DFT results

formula; space group; method; remark; mixing energy relative to CdSbP and ZnSbP in the C2 structure [meV atom⁻¹]
Zn3CdSb4P4; #1; HSEsol; doubtful: it includes the strain energy of another functional's geometry; 9.010
ZnCdSb2P2; #1; r2SCAN+SOC; -; 2.637